First-principles data

At the HSE06 ΔSCF on r2SCAN+rVV10 geometries level, an F atom (in C4F4; bonded to C; F-C 1.34 Å; one of 2 alike) of reacted hexafluorobutadiene (split into C4F4 (on Hf and O) and 2 × F (on Hf)) on pristine monoclinic HfO2(001) (areal coverage of 0.95 per square nanometer) (remark: its lab check passed, but had no case like this; the surface is metastable, as it has a lower form; other products may be lower) shows a core-level F 1s binding energy (from the vacuum level of the adsorbate-free surface, calibrated to one measured line) of 692.72 eV.